Computed values

formula  symmetry  system  method  remark  result
amorphous In-Zn-O with In:Zn = 1:5  -  O atom (bonded to 2 In and 2 Zn; 2.93 Å from the defect) at an O vacancy (charge 0; the missing O was bonded to 2 In and 2 Zn; nearest metals In at 1.7 Å, Zn at 1.9 Å, Zn at 2.1 Å, In at 2.9 Å and Zn at 3.2 Å)  HSE06 on r2SCAN geometries  such values missed their lab check; a learned potential made the glass; it may ionize in a larger cell  nuclear quadrupole coupling constant C_Q of ¹⁷O -2.71 MHz
Ga DB (N_3 back-bonds) with added H near the SiO2/GaN(1-100) interface  -  d_int = 0.7 Å (in GaN, from interface #2)  r²SCAN  one site in one model; a lower structure may be missing; not checked against measurements  passivation energy referenced to molecular H2 (negative = exothermic, EF at mid-gap of GaN) 0.07 eV
gaseous Fe(O2CH)  -  name: (formato)iron  binary-encounter-Bethe (BEB) theory on G0W0 levels//ωB97X-D3(BJ)  not checked against measurements; a ground state's spin is unsure  peak total electron-impact ionisation cross-section 8.79 Å²; incident electron energy at maximum ionization cross section 92 eV
GaN(10-10) with one NH2 on each top Ga and one H on each top N, after adsorption of 1.0 HCl per nm²  -  cell area 0.99 nm²  HSE06//r2SCAN+rVV10  -  change in the vacuum level from the unmodified surface, with potentials aligned deep in the slab 0.83 eV
H interstitial in amorphous Al-Sn-Zn-O (Al:Sn:Zn = 1:2:4)  -  averaged across sites  DD-PBE0  a learned potential made the glass; not checked against measurements; some of its traps are shallow in r2SCAN, and may ionise in a larger cell  (+/−) defect level below the bottom of the conduction band 0.18 eV
β-Si3N4  P63/m  S on N's site, 2c (on the threefold axis) N site, charge -1  HSE  its small supercell probably lowers the symmetry  minimum principal value of the onsite force-constant tensor Φii of the sulfur atom 8.3 eV/Å²; on-site IFC of S (intermediate axis) 22.7 eV/Å²; S self-force constant along the stiffest principal axis 28.8 eV/Å²
amorphous oxide with a metal composition of In:Ga:Zn = 3:1:1  -  H on metal at an O vacancy holding two H (charge +2)  LAK on r2SCAN geometries  such values missed their lab check, which had only other elements; a learned potential made the glass; some sites include a lasting rearrangement of the glass  ²H quadrupole coupling e²qQ/h (C_Q), average magnitude over 8 sites 0.055 MHz; min. absolute ²H QCC (C_Q, 8 sites) 0.031 MHz; maximum magnitude of the ²H quadrupolar coupling constant C_Q over 8 sites 0.075 MHz; 1σ dispersion in the magnitude of C_Q (e²qQ/h) for ²H over 8 sites 0.016 MHz
W(NtBu)2(NMe2)2 adsorbed on a free monolayer of MoS2, with one top S in 16 missing  -  molecularly adsorbed at 0.72 per nm²  HSE06-D3//r2SCAN+rVV10  not checked against measurements; the gap nearly closes, so it's sensitive to the cell and method  adsorption energy (negative if bound) -1.28 eV